{"formula": "TaN", "sg": "P-62m", "case": "Hf migration by the vacancy mechanism, on Ta's site, paired with a vacancy of Ta", "xc": "RPBE on r2SCAN geometries", "remark": "the same calculation in r2SCAN missed its lab check; may not be converged with the cell's size", "activation energy for diffusion with a frozen-in vacancy concentration [eV]": 3.59}
{"formula": "hafnium carbide", "sg": "Fm-3m", "case": "vacancy-mediated migration of Sb, substituting for C, as a complex with a vacant C site", "xc": "optB86b-vdW on r2SCAN geometries", "remark": "the same calculation in r2SCAN missed its lab check", "activation energy for diffusion with a frozen-in vacancy concentration [eV]": 3.72}
{"formula": "niobium diboride", "sg": "P6/mmm", "case": "vacancy-mediated migration of Li, substituting for Nb, as a complex with a vacant Nb site", "xc": "RPBE on r2SCAN geometries", "remark": "the same calculation in r2SCAN missed its lab check", "activation energy for diffusion with a frozen-in vacancy concentration [eV]": 5.71}
{"formula": "Ni2Al3", "sg": "P-3m1", "case": "vacancy-mediated migration of Mn, substituting for Al, as a complex with a vacant Al site", "xc": "RPBE on r2SCAN geometries", "remark": "the same calculation in r2SCAN missed its lab check; an upper bound", "activation energy for diffusion with a frozen-in vacancy concentration [eV]": 0.62}
{"formula": "hafnium diboride", "sg": "P6/mmm", "case": "vacancy-mediated migration of Cr, substituting for Hf, as a complex with a vacant Hf site", "xc": "RPBE on r2SCAN geometries", "remark": "the same calculation in r2SCAN missed its lab check; may not be converged with the cell's size", "activation energy for diffusion with a frozen-in vacancy concentration [eV]": 5.15}
{"formula": "Ru2Al3", "sg": "I4/mmm", "case": "vacancy-mediated migration of Sn, substituting for Al, as a complex with a vacant Al site", "xc": "PBEsol on r2SCAN geometries", "remark": "the same calculation in r2SCAN missed its lab check; an upper bound", "activation energy for diffusion with a frozen-in vacancy concentration [eV]": 1.10}
{"formula": "scandium trialuminide", "sg": "Pm-3m", "case": "vacancy-mediated migration of Cd, substituting for Al, as a complex with a vacant Al site", "xc": "RPBE on r2SCAN geometries", "remark": "the same calculation in r2SCAN missed its lab check", "activation energy for diffusion with a frozen-in vacancy concentration [eV]": 0.91}
{"formula": "Nb4N3", "sg": "I4/mmm", "case": "vacancy-mediated migration of Li, substituting for Nb, as a complex with a vacant Nb site", "xc": "r2SCAN", "remark": "this method missed its lab check", "activation energy for diffusion with a frozen-in vacancy concentration [eV]": 3.57}
{"formula": "ditungsten carbide", "sg": "P-31m", "case": "vacancy-mediated migration of Ca, substituting for W, as a complex with a vacant W site", "xc": "PBEsol on r2SCAN geometries", "remark": "the same calculation in r2SCAN missed its lab check", "activation energy for diffusion with a frozen-in vacancy concentration [eV]": 3.13}
{"formula": "OsAl", "sg": "Pm-3m", "case": "Cu migration by the vacancy mechanism, on Os's site, paired with a vacancy of Os", "xc": "PBEsol on r2SCAN geometries", "remark": "the same calculation in r2SCAN missed its lab check; an upper bound", "activation energy for diffusion with a frozen-in vacancy concentration [eV]": 2.90}
{"formula": "trinickel silicide", "sg": "Pm-3m", "case": "vacancy-mediated migration of Au, substituting for Ni, as a complex with a vacant Ni site", "xc": "PBEsol on r2SCAN geometries", "remark": "the same calculation in r2SCAN missed its lab check; an upper bound", "activation energy for diffusion with a frozen-in vacancy concentration [eV]": 0.94}
{"formula": "cobalt disilicide", "sg": "Fm-3m", "case": "vacancy-mediated migration of Pt, Pt substituting for Si together with an Si vacancy as the initial state, whose lowest-energy solute-vacancy complex places Pt on an Co site", "xc": "RPBE on r2SCAN geometries", "remark": "the same calculation in r2SCAN missed its lab check; a structure wasn't relaxed in its final electronic state; an upper bound", "activation energy for diffusion with a frozen-in vacancy concentration [eV]": 0.98}
{"formula": "NiSi2", "sg": "Fm-3m", "case": "Sn migration by the vacancy mechanism, on Si's site, paired with a vacancy of Si", "xc": "optB86b-vdW on r2SCAN geometries", "remark": "the same calculation in r2SCAN missed its lab check; an upper bound", "activation energy for diffusion with a frozen-in vacancy concentration [eV]": 0.83}
{"formula": "IrAl", "sg": "Pm-3m", "case": "vacancy-mediated migration of Mo, substituting for Al, as a complex with a vacant Al site", "xc": "PBEsol on r2SCAN geometries", "remark": "the same calculation in r2SCAN missed its lab check", "activation energy for diffusion with a frozen-in vacancy concentration [eV]": 3.31}
{"formula": "Nb2N", "sg": "P-31m", "case": "Pt migration by the vacancy mechanism, on Nb's site, paired with a vacancy of Nb", "xc": "PBEsol on r2SCAN geometries", "remark": "the same calculation in r2SCAN missed its lab check", "activation energy for diffusion with a frozen-in vacancy concentration [eV]": 2.79}
{"formula": "Mo3Al", "sg": "Pm-3n", "case": "vacancy-mediated migration of Sb, Sb substituting for Mo together with an Mo vacancy as the initial state, whose lowest-energy solute-vacancy complex places Sb on an Al site", "xc": "PBEsol on r2SCAN geometries", "remark": "the same calculation in r2SCAN missed its lab check; an upper bound", "activation energy for diffusion with a frozen-in vacancy concentration [eV]": 2.04}
{"formula": "vanadium nitride", "sg": "P-6m2", "case": "vacancy-mediated migration of Sn, V-site substitutional–vacancy pair, vacancy also on the V site", "xc": "optB86b-vdW on r2SCAN geometries", "remark": "the same calculation in r2SCAN missed its lab check; a structure wasn't relaxed in its final electronic state", "activation energy for diffusion with a frozen-in vacancy concentration [eV]": 2.07}
{"formula": "tungsten carbide", "sg": "P-6m2", "case": "vacancy-mediated migration of Os, substituting for W, as a complex with a vacant W site", "xc": "PBEsol on r2SCAN geometries", "remark": "the same calculation in r2SCAN missed its lab check", "activation energy for diffusion with a frozen-in vacancy concentration [eV]": 3.98}
{"formula": "titanium nitride", "sg": "Fm-3m", "case": "vacancy-mediated migration of Be, substituting for N, as a complex with a vacant N site", "xc": "optB86b-vdW on r2SCAN geometries", "remark": "the same calculation in r2SCAN missed its lab check", "activation energy for diffusion with a frozen-in vacancy concentration [eV]": 2.20}
{"formula": "niobium monocarbide", "sg": "Fm-3m", "case": "vacancy-mediated migration of K, substituting for Nb, as a complex with a vacant Nb site", "xc": "optB86b-vdW on r2SCAN geometries", "remark": "the same calculation in r2SCAN missed its lab check; may not be converged with the cell's size; an upper bound", "activation energy for diffusion with a frozen-in vacancy concentration [eV]": 3.67}
{"formula": "Ti2CN", "sg": "I41/amd", "case": "vacancy-mediated migration of Pd, ordered alloy, substitutional on the Ti site, paired with a Ti vacancy", "xc": "r2SCAN", "remark": "this method missed its lab check", "activation energy for diffusion with a frozen-in vacancy concentration [eV]": 3.46}
{"formula": "tantalum disilicide", "sg": "P6222", "case": "vacancy-mediated migration of vanadium, substituting for Ta, as a complex with a vacant Ta site", "xc": "r2SCAN", "remark": "this method missed its lab check; an upper bound", "activation energy for diffusion with a frozen-in vacancy concentration [eV]": 5.65}
{"formula": "niobium disilicide", "sg": "P6222", "case": "vacancy-mediated migration of Cr, substituting for Nb, as a complex with a vacant Nb site", "xc": "RPBE on r2SCAN geometries", "remark": "the same calculation in r2SCAN missed its lab check; an upper bound", "activation energy for diffusion with a frozen-in vacancy concentration [eV]": 4.46}
{"formula": "Ti2AlC", "sg": "P63/mmc", "case": "Cr migration by the vacancy mechanism, on Al's site, paired with a vacancy of Al", "xc": "RPBE on r2SCAN geometries", "remark": "the same calculation in r2SCAN missed its lab check", "activation energy for diffusion with a frozen-in vacancy concentration [eV]": 0.72}
{"formula": "V2N", "sg": "P-31m", "case": "Rh migration by the vacancy mechanism, on V's site, paired with a vacancy of V", "xc": "PBEsol on r2SCAN geometries", "remark": "the same calculation in r2SCAN missed its lab check", "activation energy for diffusion with a frozen-in vacancy concentration [eV]": 2.37}
{"formula": "titanium disilicide", "sg": "Cmcm", "case": "vacancy-mediated migration of Ag, on the Ti site, paired with a V_Ti, axes a < c < b", "xc": "PBEsol on r2SCAN geometries", "remark": "the same calculation in r2SCAN missed its lab check; an upper bound", "activation energy for diffusion with a frozen-in vacancy concentration [eV]": 4.00}
{"formula": "rhodium aluminide", "sg": "Pm-3m", "case": "vacancy-mediated migration of Cr, substituting for Rh, as a complex with a vacant Rh site", "xc": "RPBE on r2SCAN geometries", "remark": "the same calculation in r2SCAN missed its lab check; an upper bound", "activation energy for diffusion with a frozen-in vacancy concentration [eV]": 3.15}
{"formula": "molybdenum phosphide", "sg": "P-6m2", "case": "vacancy-mediated migration of Bi, substituting for P, as a complex with a vacant P site", "xc": "PBEsol on r2SCAN geometries", "remark": "the same calculation in r2SCAN missed its lab check", "activation energy for diffusion with a frozen-in vacancy concentration [eV]": 2.39}
{"formula": "ruthenium monosilicide", "sg": "Pm-3m", "case": "vacancy-mediated migration of Ir, substituting for Si, as a complex with a vacant Si site", "xc": "PBEsol on r2SCAN geometries", "remark": "the same calculation in r2SCAN missed its lab check; an upper bound", "activation energy for diffusion with a frozen-in vacancy concentration [eV]": 1.72}
{"formula": "ScAl", "sg": "Pm-3m", "case": "vacancy-mediated migration of Ga, Ga substituting for Sc together with an Sc vacancy as the initial state, whose lowest-energy solute-vacancy complex places Ga on an Al site", "xc": "RPBE on r2SCAN geometries", "remark": "the same calculation in r2SCAN missed its lab check; the whole cell distorts, so it may depend on the cell's size; an upper bound", "activation energy for diffusion with a frozen-in vacancy concentration [eV]": 0.84}
{"formula": "iridium monosilicide", "sg": "Pnma", "case": "vacancy-mediated migration of Ti, at an Ir lattice site with a paired Ir vacancy, cell axes ordered b < a < c", "xc": "PBEsol on r2SCAN geometries", "remark": "the same calculation in r2SCAN missed its lab check; an upper bound", "activation energy for diffusion with a frozen-in vacancy concentration [eV]": 3.06}
{"formula": "Ti2N", "sg": "P42/mnm", "case": "Bi migration by the vacancy mechanism, on Ti's site, paired with a vacancy of Ti", "xc": "r2SCAN", "remark": "this method missed its lab check", "activation energy for diffusion with a frozen-in vacancy concentration [eV]": 0.24}